[HSE06] Ta on Hf's site near the interface of amorphous HfO2 on amorphous SiO2, 0.1 Å into the amorphous HfO2 from interface 2, at a site bonded to 7 O (remark: one site in one model; includes a wider rearrangement of the stack; this method missed its lab check): effective correlation energy U_eff at charge state 0 = -0.40 eV
[HSE06] Ga_As near the Al2O3/cation-terminated In0.5Ga0.5As(001) interface, 8.0 Å into the In0.5Ga0.5As from interface 1, the upper cation-terminated (001) face of In0.5Ga0.5As against Al2O3, at a site bonded to 2 Ga + 2 In (remark: one site in one model; this method missed its lab check): effective correlation energy U_eff at charge state +1 = 0.25 eV, effective correlation energy U_eff at charge state 0 = 0.53 eV, effective correlation energy U_eff at charge state -1 = 0.34 eV
[HISS] Hf-site La near the a-HfO2/a-InGaZn4O7 interface, 0.8 Å into the amorphous HfO2 from interface 1, at a site bonded to 5 O (remark: one site in one model; involves a charge at which the stack's own anions bond to each other; the same calculation in HSE06 missed its lab check): effective correlation energy U_eff at charge state 0 = -1.46 eV
[HSE06] Si-site Ga near the a-SiO2/a-InGaZnO4 interface, 5.7 Å into the amorphous SiO2 from interface 1, at a site bonded to 4 O (remark: one site in one model; involves a charge at which the stack's own anions bond to each other; this method missed its lab check): effective correlation energy U_eff at charge state 0 = 0.67 eV
[r2SCAN] Co on Si's site near the interface of pseudomorphic Si0.75Ge0.25 on Si(001), 2.1 Å into the Si0.75Ge0.25 from interface 1, at a site bonded to 4 Si (remark: one site in one model; not converged with the cell's size): effective correlation energy U_eff at charge state 0 = 0.35 eV
[HISS] a Ge vacancy near the interface of SiO2 on Ge(001), 0.8 Å into the Ge from interface 1, at a site bonded to 2 Ge + 2 O (remark: one site in one model; includes a wider rearrangement of the stack; the carrier is trapped on other atoms nearby; not converged with the cell's size; the same calculation in HSE06 missed its lab check): effective correlation energy U_eff at charge state 0 = 0.50 eV
[TASK] O_i near the a-La2O3/a-SiO2 interface, 1.8 Å into the amorphous La2O3 from interface 1, bonded to 4 La at charge +2, bonded to 4 La at charge -2 (remark: one site in one model; the defect moves or rebonds away from this site; not converged with the cell's size; its depth differs with its charge; the same calculation in HSE06 missed its lab check): effective correlation energy U_eff at charge state +1 = -0.83 eV
[TASK] interstitial O near the SiO2/GaN(1-100) interface, 0.7 Å into the amorphous SiO2 from interface 1, bonded to 2 Ga + 1 Si at charge +2, bonded to 1 Ga + 1 Si at charge -2 (remark: one site in one model; the same calculation in HSE06 missed its lab check): effective correlation energy U_eff at charge state -1 = 0.44 eV
[HSE06] Ga vacancy near the pseudomorphic Al0.5Ga0.5N/GaN(0001) interface, 6.0 Å into the Al0.5Ga0.5N from interface 2, the N face, (000-1), of GaN against Al0.5Ga0.5N, at a site bonded to 4 N (remark: one site in one model; the defect moves or rebonds away from this site; not converged with the cell's size; this method missed its lab check): effective correlation energy U_eff at charge state +3 = 1.00 eV
[HSE06] near-interface Si vacancy at SiO2 on Si(001) (model 3), 3.4 Å into the Si from interface 1, at a site bonded to 4 Si (remark: one site in one model; a nearby site is lower; a lower state of another sort isn't counted; includes a wider rearrangement of the stack; this method missed its lab check): effective correlation energy U_eff at charge state -1 = 0.38 eV
[r2SCAN] O_i near the a-HfO2/a-InGa3Zn2O8 interface, 2.5 Å into the amorphous HfO2 from interface 1, bonded to 2 Hf + 1 O at charge +2, bonded to 3 Hf + 1 Zn at charge -2 (remark: one site in one model; includes a wider rearrangement of the stack; the defect moves or rebonds away from this site; the same calculation in HSE06 missed its lab check): effective correlation energy U_eff at charge state -1 = -0.41 eV
[TASK] an As vacancy near the interface of pseudomorphic In0.5Al0.5As on In0.5Ga0.5As(001), 2.2 Å into the In0.5Al0.5As from interface 1, at a site bonded to 2 Al + 2 In (remark: one site in one model; the same calculation in HSE06 missed its lab check): effective correlation energy U_eff at charge state +2 = -0.52 eV, effective correlation energy U_eff at charge state +1 = 1.60 eV, effective correlation energy U_eff at charge state 0 = -0.24 eV
[HSE06] In vacancy near the interface of Al2O3 on In-terminated InP(001), 0.2 Å into the InP from interface 1, the upper cation-terminated (001) face of InP against Al2O3, at a site bonded to 3 O + 2 P (remark: one site in one model; the defect moves or rebonds away from this site; includes a wider rearrangement of the stack; not converged with the cell's size; this method missed its lab check): effective correlation energy U_eff at charge state 0 = -2.26 eV
[TASK] a Si vacancy near the interface of SiO2 on 4H-SiC(11-20), 0.7 Å into the 4H-SiC from interface 1, at a site bonded to 3 C + 1 O (remark: one site in one model; the defect moves or rebonds away from this site; includes a wider rearrangement of the stack; the same calculation in HSE06 missed its lab check): effective correlation energy U_eff at charge state +1 = 1.72 eV
[r2SCAN] V_Ge near the GeO2/Ge(001) interface, 2.1 Å into the Ge from interface 1, at a site bonded to 4 Ge (remark: one site in one model; the defect moves or rebonds away from this site; includes a wider rearrangement of the stack; its rebonding leaves an atom further out short of a bond; not converged with the cell's size; the same calculation in HSE06 missed its lab check): effective correlation energy U_eff at charge state -3 = -0.97 eV
[HISS] an O vacancy near the interface of amorphous La2O3 on amorphous HfO2, 4.1 Å into the amorphous HfO2 from interface 2, at a site bonded to 3 Hf (remark: one site in one model; a nearby site is lower; a lower state of another sort isn't counted; a lower structure may be missing; the same calculation in HSE06 missed its lab check): effective correlation energy U_eff at charge state +1 = 0.32 eV
[HSE06] vacancy on the Ga site near the interface of HfO2 and GaAs (110), 1.1 Å into the GaAs from interface 2, the lower (110) face of GaAs against HfO2, at a site bonded to 3 As + 1 O (remark: one site in one model; the defect moves or rebonds away from this site; this method missed its lab check): effective correlation energy U_eff at charge state 0 = 0.13 eV
[HISS] O vacancy near the amorphous ZrO2/amorphous SiO2 interface, 3.0 Å into the amorphous ZrO2 from interface 2, at a site bonded to 4 Zr (remark: one site in one model; a lower structure may be missing; the same calculation in HSE06 missed its lab check): effective correlation energy U_eff at charge state +1 = -0.83 eV
[TASK] interstitial H atom near the interface of a HfO2 layer on Si(001), 0.7 Å into the amorphous HfO2 from interface 1, the upper (001) face of Si against HfO2, bonded to 1 O at charge +1, bonded to 1 Hf + 1 Si at charge -1 (remark: one site in one model; its rebonding leaves an atom further out short of a bond; its depth differs with its charge; the same calculation in HSE06 missed its lab check): effective correlation energy U_eff at charge state 0 = -2.43 eV
[r2SCAN] H interstitial near the o-Hf0.5Zr0.5O2(100)/a-SiO2 interface, 1.8 Å into the amorphous SiO2 from interface 1, bonded to 1 O at charge +1, bonded to 1 Si at charge -1 (remark: one site in one model; the H stays a proton, with its electrons on the stack's own atoms; the same calculation in HSE06 missed its lab check): effective correlation energy U_eff at charge state 0 = -2.82 eV
[TASK] O-site N near the a-Al2O3/a-InGaZn4O7 interface, 6.4 Å into the amorphous InGaZn4O7 from interface 1, at a site bonded to 1 Ga + 1 In + 2 Zn (remark: one site in one model; a nearby site is lower; a lower state of another sort isn't counted; includes a wider rearrangement of the stack; not converged with the cell's size; the same calculation in HSE06 missed its lab check): effective correlation energy U_eff at charge state +4 = -1.45 eV
[HSE06] H interstitial at SiO2/polar Al0.25Ga0.75N interfaces, 1.0 Å into the amorphous SiO2 from interface 1, the metal face, (0001), of Al0.25Ga0.75N against SiO2, bonded to 1 O at charge +1, bonded to 1 Ga at charge -1 (remark: one site in one model; the H stays a proton, with its electrons on the stack's own atoms; this method missed its lab check): effective correlation energy U_eff at charge state 0 = -1.47 eV
[r2SCAN] an N vacancy near the interface of HfO2 on GaN(0001), 0.9 Å into the GaN from interface 2, the N face, (000-1), of GaN against HfO2, at a site bonded to 3 Ga + 1 Hf (remark: one site in one model; the defect moves or rebonds away from this site; includes a wider rearrangement of the stack; the same calculation in HSE06 missed its lab check): effective correlation energy U_eff at charge state +2 = -0.04 eV, effective correlation energy U_eff at charge state +1 = -0.22 eV
[r2SCAN] interstitial O2 in amorphous In-Zn-O (In:Zn = 1:3), mean over sites beside voids (remark: a learned potential made the glass; not checked against measurements, and a related check on crystals missed): correlation energy U including structural relaxation = 0.39 eV
[r2SCAN] O-site N near the a-Al2O3/a-InGa3Zn2O8 interface, 1.8 Å into the amorphous Al2O3 from interface 1, at a site bonded to 2 Al + 1 Ga (remark: one site in one model; includes a wider rearrangement of the stack; the same calculation in HSE06 missed its lab check): effective correlation energy U_eff at charge state +1 = -0.02 eV
[HISS] N at the O site near the GaN(0001) interface with Al2O3 on top, 4.7 Å into the amorphous Al2O3 from interface 1, the Ga face, (0001), of GaN against Al2O3, at a site bonded to 3 Al (remark: one site in one model; the same calculation in HSE06 missed its lab check): effective correlation energy U_eff at charge state 0 = 1.28 eV
[TASK] interstitial Si near the interface of HfO2/SiO2 on Si(001), 1.3 Å into the amorphous HfO2 from interface 2, the first interface of SiO2 with HfO2, bonded to 1 Hf + 3 O at charge +2, bonded to 3 O + 1 Si at charge 0 (remark: one site in one model; includes a wider rearrangement of the stack; its depth differs with its charge; the same calculation in HSE06 missed its lab check): effective correlation energy U_eff at charge state +1 = 0.00 eV
[r2SCAN] interstitial H near the interface of Si2N2O on Si(001), 1.3 Å into the Si from interface 2, bonded to 2 Si at charge +1, bonded to 1 Si at charge -1 (remark: one site in one model; the same calculation in HSE06 missed its lab check): effective correlation energy U_eff at charge state 0 = -0.30 eV
[TASK] O vacancy near the interface of a-Al2O3 on ML WSe2, 2.1 Å into the amorphous Al2O3 from interface 1, at a site bonded to 3 Al (remark: one site in one model; not converged with the cell's size; a lower structure may be missing; the same calculation in HSE06 missed its lab check): effective correlation energy U_eff at charge state +1 = -0.94 eV
[HSE06] interstitial O2 in amorphous In-Ga-O (In:Ga = 1:5), at a site beside a void where it rests at charge 0 as a triplet O2 molecule, with O bonded to no metal, and O bonded to no metal (remark: a learned potential made the glass; not checked against measurements, and a related check on crystals missed; one site in one model): correlation energy U including structural relaxation = 0.72 eV
[TASK] a Si vacancy near the interface of pseudomorphic Si0.5Ge0.5 on Si(001), 7.5 Å into the Si from interface 1, at a site bonded to 4 Si (remark: one site in one model; the same calculation in HSE06 missed its lab check): effective correlation energy U_eff at charge state +1 = 0.01 eV, effective correlation energy U_eff at charge state 0 = 0.60 eV, effective correlation energy U_eff at charge state -1 = 0.05 eV
[HISS] interstitial H near the interface of HfO2 on In-terminated InAs(001), 1.3 Å into the InAs from interface 1, the upper cation-terminated (001) face of InAs against HfO2, bonded to 1 O at charge +1, bonded to 1 O at charge -1 (remark: one site in one model; the H stays a proton, with its electrons on the stack's own atoms; its depth differs with its charge; the same calculation in HSE06 missed its lab check): effective correlation energy U_eff at charge state 0 = -3.05 eV